Computed values

Formula; Symmetry; System; Method; Remark; Result
removal of one hydrogen atom from an isolated HNCO molecule to leave NCO; -; parent molecule: isocyanic acid; r2SCAN-D4//ωB97X-D3(BJ); not checked against measurements; dissociation energy at 0 K 4.61 eV
gaseous SiEt(OMe)3⁺; -; doublet, cation of: ethyltrimethoxysilane; ωB97X-D3(BJ); -; vibrational zero-point energy 5.262 eV
interstitial oxygen in a stack of amorphous ZrO2 sandwiched between Pt(111) electrodes; -; in the electrode, 3.7 Å from interface 1, 9.9×10¹³ cm⁻²; DFT (r2SCAN); one site in one model; "length of the shortest bond formed by the O atom, with Pt 1.99 Å; Bader charge of the O atom -0.82 e"
amorphous phase of In-Ga-Zn-O with 4:1:1 cation stoichiometry; -; "O atom (bonded to 2 In and 2 Zn; 2.65 Å from the defect) at an O vacancy holding two H (charge +2; as one H on metal and a hydroxyl; the missing O was bonded to 3 In and 1 Zn; nearest metals Zn at 1.9 Å, In at 2.1 Å, In at 2.2 Å, In at 2.4 Å and In at 3.6 Å)"; HSE06 on r2SCAN geometries; "such values missed their lab check; a learned potential made the glass"; nuclear quadrupole coupling constant C_Q of ¹⁷O 2.57 MHz
AlCl3 adsorbed on bare α-quartz SiO2(0001), closed by siloxane bridges; -; coverage 0.70 per nm², intact; r2SCAN+rVV10; -; "deformation energy of the substrate 0.26 eV; adsorbate preparation energy 0.34 eV; interaction energy between the deformed adsorbate and the deformed surface -1.35 eV; E_ads,nl (nonlocal dispersion part of the adsorption energy) -0.32 eV; ΔZPE of adsorption 0.03 eV; top harmonic vibrational wavenumber of the adsorbate 578 cm-1"
unsupported 6-cation-layer (100) slab cleaved from ferroelectric o-ZrO2 (Pca21); -; c as the polar axis, uptake of 2 NH3 per surface in a 26 Å² cell; one-shot HSE06 on r2SCAN+rVV10 orbitals and geometries; "not checked against measurements; sensitive to the arrangement of H; the k-mesh can miss a band edge"; Eea relative to the bulk conduction-band edge (mean of both sides) -0.55 eV
gas-phase dissociative electron attachment e⁻ + AlMe2(SiMe3) → AlMe2 + SiMe3⁻; -; -; CCSD(T)//ωB97X-D3(BJ); not checked against measurements; thermochemical reaction threshold ΔE(0 K) 2.08 eV
gaseous SnMeEt; -; name: ethyl(methyl)tin; ωB97M-V//ωB97X-D3(BJ); -; "proportion of Sn 5p character in the vertically ionised molecular orbital 44 %; proportion of C 2p character in the vertically ionised molecular orbital 26 %; proportion of Sn 5s character in the vertically ionised molecular orbital 20 %; proportion of H 1s character in the vertically ionised molecular orbital 7 %; root-mean-square (RMS) radius of the orbital from which the electron is removed in vertical ionization 2.0 Å"
gaseous Zr(O)H2⁺; -; doublet, rearranged, cation of: dihydridooxozirconium; ωB97X-D3(BJ); -; "d(Zr–O) 1.830 Å; shortest Zr–H distance 1.809 Å"
an intermediate of the gas-phase ligand exchange Rh(CH2CHCH2)3 + BH3 → RhH(CH2CHCH2)2 + BH2CH2CHCH2; -; singlet, with both the old and the new bonds; ωB97M-V//ωB97X-D3(BJ); not checked against measurements; enthalpy relative to the separated reactants at 298 K -105.2 kJ/mol
(Mg, Ti)-codoped w-GaN with Mg on 16.7% and Ti on 16.7% of cation sites; -; (0001) film, -2% biaxial strain, one Ga32Mg8Ti8N48 SQS; DFT (LDA); not checked against measurements; vL along c at constant D 7.97 km s⁻¹
clean Cu(111) surface; -; "reaction Ru(EtCp)2 → Ru(EtCp)* + EtCp* (Ru(EtCp)2 = bis(ethylcyclopentadienyl)ruthenium) at a full inhibitor layer of CF3COOH (bound by CF3COOH → C2O2F3* + ½ H2; 6.1 per nm²), less one molecule per cell,, simulation cell cross-section 1.48 nm²"; r2SCAN+rVV10; "not checked against measurements; a surface atom is drawn up, over an unknown barrier; from a constrained structure, not a true saddle; the adsorbed precursor is ionized, so this holds only at about one per cell; the inhibitors move aside, over an unknown barrier"; transition-state energy relative to the adsorbed state 4.68 eV
GaAs; -; substitutional F on the As site, charge +1, spin 1/2, about Cs symmetry, nucleus: Ga with 4 As at 2.45 to 2.46 Å, 4.04 Å from the atom with the most spin, mean of 2 alike; PBEsol on HSE06 geometries; this charge is never the stable one; spin-up minus spin-down electron count in the atom's Voronoi cell 0.021 electrons
O-site F in amorphous In-Zn mixed oxide ([In]:[Zn] = 5:1); -; oxygen position formerly bound to one zinc (1.90 Å) and two indium atoms (2.09, 2.22 Å); DFT (r2SCAN); "a learned potential made the glass; not checked against measurements; one site in one model"; "incorporation energy of ½F2 into the O vacancy (initial charge 0, final charge +1, Fermi energy at the CBM, negative if exothermic) -6.69 eV; incorporation energy of ½F2 into the O vacancy (initial charge +2, final charge +1, Fermi energy at the CBM, negative if exothermic) -3.64 eV"
HfO2; Pca21; F on O's site next to interstitial H, in its lowest form at each charge; hybrid DFT (HSE06); "the pair may not be bound; not checked against measurements"; "minimum principal component of the elastic dipole tensor, charge state +2, Fermi level at the valence band maximum (positive for expansion) -1.3 eV; P2 (principal elastic dipole components ordered P1 ≤ P2 ≤ P3, positive = expansive), q = +2, EF = E_VBM 6.0 eV; P1 in the +2 charge state for EF = Ev (elastic dipole principal values ordered P1 ≥ P2 ≥ P3, positive for dilatation of the crystal) 7.7 eV"
AlAs; -; substitutional Ti on the Al site, defect charge +1, concentration 1e20 cm⁻³, carrier-phonon scattering not included; PBEsol (partly with r2SCAN force constants) + T-matrix and Boltzmann transport; the same calculation in r2SCAN missed its lab check on dopants that give free carriers; κL (300 K, defect mass perturbation only) 63.5 W/(m K)